First-principles data

## bare Co(0001), full inhibitor layer of trimethoxy(propyl)silane (bound by Si(nPr)(OMe)3 → SiC6H15O3* + ½ H2), 1.47 nm² cell, 1.4 molecules per nm²
r2SCAN+rVV10 results
remark: a molecule has in effect broken
electronic work function (eWF): 3.23 eV

## bare NiSi(010), in the setting Pnma, whose b is the shortest axis, reaction HfCp(NMe2)3 → Hf(NMe2)3* + C5H5* (with further changes of bonds; HfCp(NMe2)3 = (cyclopentadienyl)tris(dimethylamido)hafnium), 1.13 nm² cell, gas at 10 Pa
transition-state theory on r2SCAN+rVV10 results
remark: this method missed its lab check on sticking probabilities; a lower path may exist; crowded by its periodic images; other bonds change too; the slab has a lower form; with estimated vibrations
lg(A/s⁻¹) for the forward reaction of the adsorbed reactant, T = 250 °C: 11.3
log10 of the forward rate constant from the adsorbed state (s⁻¹) at 250 °C: -3.8

## 4H-SiC(0001) slab with every top-layer silicon atom terminated by one hydrogen atom, reaction Si-H* + Ru(PhEt)(Et-chd) → Si-Ru(Et-chd)(PhEt·H)* (Ru(PhEt)(Et-chd) = (1-ethyl-1,4-cyclohexadiene)(ethylbenzene)ruthenium), 0.98 nm² surface unit cell
rev-vdW-DF2//r2SCAN+rVV10 results
remark: r2SCAN+rVV10 missed its lab check on barriers; a higher saddle may lie on the way; a lower path may exist; crowded by its periodic images; on the hexagonally stacked one of this polytype's two terraces
E_TS − E_IS, with the adsorbed state as initial state (IS): 2.57 eV

## bare Cu(111) slab, reaction Rh(acac)3 → C15H20O6Rh* + H* (by C-H scission; Rh(acac)3 = tris(acetylacetonato)rhodium), surface cell area 1.48 nm², p = 10 Pa
transition-state theory on r2SCAN+rVV10 results
remark: this method missed its lab check on sticking probabilities; a lower, reacted state exists; assumes that the H is carried off
lg(r_net / s⁻¹) per site, competing pathways excluded, T = 150 °C: 2.4
lg(r_net / s⁻¹) per site, competing pathways excluded, T = 250 °C: 1.3
lg(r_net / s⁻¹) per site, competing pathways excluded, T = 350 °C: 0.6
lg(r_net / s⁻¹) per site, competing pathways excluded, T = 450 °C: 0.1

## methylated a-SiO2 representing SiOCH, with surface densities of 2.8 nm⁻² for Si-CH3 and 1.4 nm⁻² for OH, reaction [C7H17NO2Si]H* + Ru(EtCp)2 → [C7H17NO2Si]Ru(EtCp)* + EtCpH (Ru(EtCp)2 = bis(ethylcyclopentadienyl)ruthenium) at a full inhibitor layer of (3-aminopropyl)triethoxysilane (bound by APTES + H* → SiC7H18NO2* + C2H6O; 0.7 per nm²), surface cell area 1.45 nm², p = 10 Pa
transition-state theory on optB88-vdW//r2SCAN+rVV10 results
remark: not checked against measurements; an unconfirmed saddle; one patch of a glass that a learned potential made; the separated products may be too high; the slab may have a lower form; with estimated vibrations
lg(r_net / s⁻¹) per site, competing pathways excluded, T = 150 °C: -18.1
lg(r_net / s⁻¹) per site, competing pathways excluded, T = 250 °C: -13.8
lg(r_net / s⁻¹) per site, competing pathways excluded, T = 350 °C: -10.9

## amorphous MoO3 with 4.1 OH/nm² (model of the native oxide on Mo), reaction C6H11* + H2O → C6H12O + H* at a full inhibitor layer of 3-hexyne (bound by hexyne + H* → C6H11*; 2.7 per nm²), surface cell area 1.46 nm², p = 10 Pa
transition-state theory on HSE06-D3(BJ)//r2SCAN+rVV10 results
remark: r2SCAN+rVV10 missed its lab check on layers' densities and losses; a higher saddle may lie on the way; an unconfirmed saddle; one patch of a glass that a learned potential made; with estimated vibrations
log10 of the forward rate constant from the adsorbed state (s⁻¹) at 250 °C: -3.3

## NH2/NH-terminated amorphous Si3N4 (4.3 NH2/nm², 4.3 NH/nm²), reaction N-H* + Ir(MeCp)(chd) → N-Ir(chd)* + MeCpH (Ir(MeCp)(chd) = (1,3-cyclohexadiene)(methylcyclopentadienyl)iridium), 1.16 nm² surface unit cell
HSE06-D3(BJ)//r2SCAN+rVV10 results
remark: r2SCAN+rVV10 missed its lab check on barriers; a higher saddle may lie on the way; its edge-sharing tetrahedra may be unusually reactive; one patch of a glass that a learned potential made; the slab has a lower form
E_TS − E_IS, with the adsorbed state as initial state (IS): 1.99 eV
E_TS relative to the separated reactants: 0.92 eV

## clean TiN(100) surface, dimethylbis(methylcyclopentadienyl)hafnium adsorbed, 1.78 nm² surface unit cell
transition-state theory on rev-vdW-DF2//r2SCAN+rVV10 results
remark: not checked against measurements
activation energy of non-dissociative desorption at 250 °C (Arrhenius): 0.88 eV
lg(k_des/s⁻¹), molecular desorption, T = 150 °C: 7.5
lg(k_des/s⁻¹), molecular desorption, T = 250 °C: 9.6
lg(k_des/s⁻¹), molecular desorption, T = 350 °C: 10.9
lg(k_des/s⁻¹), molecular desorption, T = 450 °C: 11.9

## bare amorphous HfO2, reaction [C6H5N]H* + Hf(NMe2)4 → [C6H5N]Hf(NMe2)3* + HNMe2 (Hf(NMe2)4 = tetrakis(dimethylamido)hafnium) at a full inhibitor layer of aniline (bound by aniline → C6H6N* + H*; 1.7 per nm²), less one molecule per cell,, 1.19 nm² cell, gas at 10 Pa
transition-state theory on optB88-vdW//r2SCAN+rVV10 results
remark: not checked against measurements; one patch of a glass that a learned potential made; the reference layer relaxed to a lower form; with estimated vibrations
lg(r_net / s⁻¹) per site, competing pathways excluded, T = 150 °C: -1.2
lg(r_net / s⁻¹) per site, competing pathways excluded, T = 250 °C: 1.5
lg(r_net / s⁻¹) per site, competing pathways excluded, T = 350 °C: 3.3

## amorphous WO3, OH coverage 4.1 nm⁻² (native WOx model), reaction O-H* + MoCl5 → O-MoCl4* + HCl at a full inhibitor layer of acetic acid (bound by AcOH + OH* → C2H3O2* + H2O; 3.4 per nm²), 1.46 nm² surface unit cell
HSE06-D3(BJ)//r2SCAN+rVV10 results
remark: not checked against measurements; an unconfirmed saddle; its electronic state is in doubt; may be too low, as electrons probably enter the slab's coarsely sampled conduction band; one patch of a glass that a learned potential made
E_TS relative to the separated reactants: 0.82 eV
E_TS − E_IS, with the adsorbed state as initial state (IS): 2.14 eV
change in transition-state energy on inhibition, inhibited minus uninhibited, most favourable site on each surface: 1.07 eV

## amorphous InGaZnO4 with 6.9 OH/nm², reaction MoOCl4 → MoOCl3* + Cl*, 1.16 nm² surface unit cell
ωB97M-V//r2SCAN+rVV10 results
remark: r2SCAN+rVV10 missed its lab check on barriers; a higher saddle may lie on the way; one patch of a glass that a learned potential made; other bonds change too; the slab has a lower form
E_TS relative to the separated reactants: -2.12 eV

## bare W(110) slab, reaction MoCl5 → MoCl4* + Cl* at a full inhibitor layer of aniline (bound by aniline → C6H6N* + ½ H2; 2.7 per nm²), surface cell area 1.48 nm², p = 10 Pa
transition-state theory on r2SCAN+rVV10 results
remark: not checked against measurements; from a constrained structure, not a true saddle; other bonds change too; the inhibitors move aside, over an unknown barrier; with estimated vibrations
log10 k_r (reverse reaction, k_r in s⁻¹) at 400 °C: 12.3

## model of the native oxide film on cobalt, wurtzite CoO(0001) with bridging OH at a surface density of 5.7 nm⁻², reaction MoO2Cl2 → MoO2Cl* + Cl* at a full inhibitor layer of acetylacetone (enol) (bound by Hacac + OH* → C5H7O2* + H2O; 2.8 per nm²), less one molecule per cell,, 1.40 nm² surface unit cell
rev-vdW-DF2//r2SCAN+rVV10 results
remark: not checked against measurements; from a constrained structure, not a true saddle; this method nearly closes the oxide's gap
E_TS relative to the separated reactants: -2.31 eV
change in transition-state energy on inhibition, inhibited minus uninhibited, most favourable site on each surface: -0.24 eV

## dimerized (100) face of Si0.5Ge0.5 (2×1 reconstruction, every dimer atom singly H-terminated), reaction Ge-H* + Ru(EtCp)2 → Ge-Ru(EtCp)* + EtCpH (Ru(EtCp)2 = bis(ethylcyclopentadienyl)ruthenium), surface cell area 1.22 nm², p = 10 Pa
transition-state theory on r2SCAN+rVV10 results
remark: this method missed its lab check on sticking probabilities; one random arrangement of the alloy
activation energy of the reaction from the adsorbed state, from the local Arrhenius slope at 250 °C: 1.89 eV
lg(A/s⁻¹) for the forward reaction of the adsorbed reactant, T = 250 °C: 12.7
log10 of the forward rate constant from the adsorbed state (s⁻¹) at 250 °C: -5.5
log10 k_r (reverse reaction, k_r in s⁻¹) at 250 °C: 6.9
log10 of the reaction probability at 250 °C: -17.6

## disordered RuO2 on Ru(0001) with an OH density of 3.8 nm⁻² (ruthenium native-oxide model), reaction RuCp2 → C10H9Ru* + H* (by C-H scission; RuCp2 = bis(cyclopentadienyl)ruthenium), surface cell area 1.57 nm², p = 10 Pa
transition-state theory on r2SCAN+rVV10 results
remark: this method missed its lab check on sticking probabilities; a higher saddle may lie on the way; a lower path may exist; one patch of a glass that a learned potential made; the product can fall back, so it assumes a further step that takes 1 s; with estimated vibrations
lg(r_net / s⁻¹) per site, competing pathways excluded, T = 150 °C: -8.3
lg(r_net / s⁻¹) per site, competing pathways excluded, T = 250 °C: -7.3
lg(r_net / s⁻¹) per site, competing pathways excluded, T = 350 °C: -8.1
lg(r_net / s⁻¹) per site, competing pathways excluded, T = 450 °C: -8.8

## bare Pt(111) slab, reaction Ru(dmpd)2 → Ru(dmpd)* + dmpd* (Ru(dmpd)2 = bis(2,4-dimethylpentadienyl)ruthenium), 1.07 nm² surface unit cell
rev-vdW-DF2//r2SCAN+rVV10 results
remark: r2SCAN+rVV10 missed its lab check on barriers; a higher saddle may lie on the way; an unconfirmed saddle; its electronic state is in doubt
E_TS relative to the separated reactants: -0.67 eV

## amorphous Ta2O5 with 4.7 OH per nm², reaction O-H* + MoCl5 → O-MoCl4* + HCl at a full inhibitor layer of acetylacetone (enol) (bound by Hacac + OH* → C5H7O2* + H2O; 3.1 per nm²), 1.27 nm² cell, gas at 10 Pa
transition-state theory on r2SCAN+rVV10 results
remark: not checked against measurements; one patch of a glass that a learned potential made; the slab has a lower form; with estimated vibrations
lg(A/s⁻¹) for the forward reaction of the adsorbed reactant, T = 400 °C: 13.2

## bare CoSi2(111) slab with a Si-Co-Si top trilayer, aniline adsorbed, surface cell area 1.10 nm², p = 10 Pa
transition-state theory on optB88-vdW//r2SCAN+rVV10 results
remark: not checked against measurements
log10 of the equilibrium fractional coverage by the intact molecule at 250 °C, ignoring reactions: -4.3

## bare C54-phase TiSi2(001), reaction HfCp(OMe)3 → Hf(C5H5)(OMe)2* + OMe* (HfCp(OMe)3 = (cyclopentadienyl)trimethoxohafnium), surface cell area 1.57 nm², p = 10 Pa
transition-state theory on rev-vdW-DF2//r2SCAN+rVV10 results
remark: this method missed its lab check on sticking probabilities; other bonds change too; the slab has a lower form
log10 of the forward rate constant from the adsorbed state (s⁻¹) at 250 °C: 8.2

## amorphous Al2O3 with 7.2 OH/nm², reaction SiMe2(NMe2)2 → SiMe2(NMe2)* + NMe2* (with one of the surface's OH pulled off it and onto the Si in the product's settled form, so that the unit has no bond to the surface; SiMe2(NMe2)2 = bis(dimethylamino)dimethylsilane), surface cell area 1.11 nm², p = 10 Pa
transition-state theory on ωB97M-V//r2SCAN+rVV10 results
remark: r2SCAN+rVV10 missed its lab check on sticking probabilities; one patch of a glass that a learned potential made; other bonds change too; the saddle covers only part of the step; the slab has a lower form; with estimated vibrations
log10 of the forward rate constant from the adsorbed state (s⁻¹) at 250 °C: -5.1

## H-terminated Ge(100)-(2×1), one H per surface dimer atom, reaction MoF6 → MoF5* + F*, 1.28 nm² surface unit cell
HSE06-D3(BJ)//r2SCAN+rVV10 results
remark: r2SCAN+rVV10 missed its lab check on barriers; a structure isn't fully relaxed; its electronic state is in doubt
E_TS relative to the separated reactants: 0.73 eV

## bare Mo(110), MoF6 adsorbed on a full inhibitor layer of (dimethylamino)trimethylsilane (bound by SiMe3(NMe2) → SiC5H14N* + ½ H2; 2.0 per nm²), less one molecule per cell,, 1.54 nm² cell
transition-state theory on optB88-vdW//r2SCAN+rVV10 results
remark: not checked against measurements; with estimated vibrations
activation energy of non-dissociative desorption at 400 °C (Arrhenius): 3.38 eV
lg(k_des/s⁻¹), molecular desorption, T = 250 °C: -16.4
lg(k_des/s⁻¹), molecular desorption, T = 400 °C: -9.1
lg(k_des/s⁻¹), molecular desorption, T = 550 °C: -4.5

## bare Ru(0001) slab, reaction C8H10N* + H2O → PhNMe2 + OH* at a full inhibitor layer of N,N-dimethylaniline (bound by PhNMe2 → C8H10N* + ½ H2; 1.9 per nm²), 1.57 nm² surface unit cell
rev-vdW-DF2//r2SCAN+rVV10 results
remark: r2SCAN+rVV10 missed its lab check on layers' densities and losses
reaction energy from the separated reactants to the adsorbed products: -0.48 eV
energy of the separated products relative to the separated reactants: 1.25 eV
desorption energy of the gaseous by-product: 1.72 eV

## bare cubic TaN(100), distorted, reaction BuSH → SBu* + H* (by S-H scission, with the H going to the surface's N; BuSH = butanethiol), 1.54 nm² cell, gas at 10 Pa
transition-state theory on rev-vdW-DF2//r2SCAN+rVV10 results
remark: this method missed its lab check on sticking probabilities; a structure isn't fully relaxed; its electronic state is in doubt; the ideal slab's distortion is peculiar to this cell; with estimated vibrations
log10 of the forward rate constant from the adsorbed state (s⁻¹) at 250 °C: 9.9